Simulation summary

1. SrCuGaN [P4/nmm, No. 129]: TPSS (remark: doubtful: it includes the strain energy of another functional's geometry) formation energy -0.41 eV per atom
2. MnAl2Ge [P63/mmc, No. 194]: PET-OMat-S (machine-learned potential) mean atomic volume 14.6 Å3/atom
3. ScInTe2 [P-6m2], 2 + 2 superlattice: PET-OMat-S (machine-learned potential) mean atomic volume 32.3 Å3/atom
4. Sc3InS6 [R3, No. 146]: DFT (PBEsol) formation energy -1.57 eV per atom
5. Pd2AlCu [Pmmm], 3 + 3 superlattice: DFT (PBEsol) mean atomic volume 13.5 Å3/atom
6. ordered BaMo0.5W0.5O4 [I-4, No. 82], 1 + 1 superlattice: HSE06 hybrid DFT density ρ 5.585 g/cc, mean distance to the closest neighbouring atom 1.937 Å, lattice constant a 5.642 Å, unit-cell parameter c 12.75 Å, mean interatomic distance between tungsten and its 4 nearest neighbouring atoms 1.783 Å, mean interatomic distance between molybdenum and its 4 nearest neighbouring atoms 1.762 Å
7. PdCuTe2Se2 [P2/m], 3 + 3 superlattice: TASK calculated E_gap 0.00 eV
8. LiMgIr4Sn4 [Pmm2, No. 25], 1 + 1 superlattice: r2SCAN meta-GGA D(E) averaged from about 0.4 eV below to about 0.4 eV above EF 0.388 states/eV per atom
9. Na2NiCuAs2 [P-6m2, No. 187]: r2SCAN meta-GGA lattice constant a 3.945 Å, unit-cell parameter c 8.859 Å, density ρ 4.423 g/cc, mean distance to the closest neighbouring atom 2.574 Å, mean interatomic distance between sodium and its 12 nearest neighbouring atoms 3.177 Å
10. CaIrPtSiGe [P21/m], 2 + 2 superlattice: HSE12s mean atomic volume 17.5 Å3/atom
11. TiCoNiAl2 [Pm, No. 6], 1 + 1 superlattice: r2SCAN meta-GGA D(E) averaged from about 0.4 eV below to about 0.4 eV above EF 0.745 states/eV per atom, spin polarisation of the electronic states near the Fermi level -14.05 %, maximum site-projected spin moment 1.174 μB
12. MnCu5 [Amm2, No. 38]: HSE06 hybrid DFT (remark: not the ground state) D(E) averaged from about 0.4 eV below to about 0.4 eV above EF 0.258 states/eV per atom, spin polarisation of the electronic states near the Fermi level -9.22 %, maximum site-projected spin moment 4.279 μB
13. V2Pd [P4/nmm, No. 129]: AM05 D(E) averaged from about 0.4 eV below to about 0.4 eV above EF 0.950 states/eV per atom
14. Fe2CoGe [F-43m]: DFT (PBEsol) formation energy -0.21 eV per atom
15. FeRuSi4 [Pmma, No. 51], 2 + 2 superlattice: r2SCAN meta-GGA mean atomic volume 13.3 Å3/atom
16. Hf2RuRh [P4/mmm], 3 + 3 superlattice: DFT (PBEsol) mean atomic volume 16.8 Å3/atom
17. Li2TaNbFe2Sn2 [Pmn21], 2 + 2 superlattice: r2SCAN meta-GGA mean interatomic distance between tantalum and its 8 nearest neighbouring atoms 2.646 Å
18. Hf2AgN [P63/mmc]: HSE12+SOC mean atomic volume 16.2 Å3/atom
19. ordered Ta3Al0.5Ga0.5 [Amm2, No. 38], 1 + 1 superlattice: PET-OMAD-S (machine-learned potential) VRH shear modulus G 70.55 GPa, E_VRH 186.7 GPa, maximum zone-centre vibrational frequency of the computational cell 331.1 1/cm, Poisson's ratio (Hill) 0.323, polycrystalline P-wave velocity 4.320 km/s, polycrystalline shear wave velocity 2.208 km/s
20. MnNiSeS [P-4m2, No. 115], 4 + 4 superlattice: r2SCAN+rVV10 formation energy -0.38 eV per atom
21. ordered Zr0.5Ti0.5SeS [P21/m, No. 11], 2 + 2 superlattice: r2SCAN+D3(BJ) mean atomic volume 22.4 Å3/atom
22. CaMnSbH [P4/nmm, No. 129]: DFT (PBEsol) (remark: not the ground state) magnetic moment per atom 0.49 μB per atom
23. germanium-III: HSEsol median of the optical transition energies 2.741 eV
24. NbSeS [R3m, No. 160], 2 + 2 superlattice: rVV10 elastic stiffness coefficient c33 54.39 GPa, elastic stiffness coefficient c44 9.45 GPa, Poisson's ratio (Hill) 0.287
25. CrB-type YGe [Cmcm]: rMS-RPBEl (remark: doubtful: it includes the strain energy of another functional's geometry) formation energy -0.95 eV per atom
26. Ti3Ge [Pm-3n]: PBEsol+DMFT calculated E_gap 0.00 eV
27. Sr2CeZrN4 [P2/c, No. 13], 2 + 2 superlattice: PET-OMat-S+D3(BJ) (machine-learned potential) formation energy -1.43 eV per atom
28. ordered CaCd0.5Zn0.5Se2 [Pmm2, No. 25]: SOGGA average electron effective mass 0.19 m₀
29. GeSeS [P21/c, No. 14], 2 + 2 superlattice: MACE-MPA-0+D3(BJ) (machine-learned potential) formation energy -0.33 eV per atom
30. HfFeIr2Co2Al2 [P-4m2, No. 115]: r2SCAN meta-GGA mean atomic volume 13.8 Å3/atom
31. CaPd2GeSi [I4mm]: rMS-RPBEl (remark: doubtful: it includes the strain energy of another functional's geometry) formation energy -0.76 eV per atom
32. WMoRu2 [P4/mmm]: DFT-LDA (remark: doubtful: it includes the strain energy of another functional's geometry) formation energy 0.07 eV per atom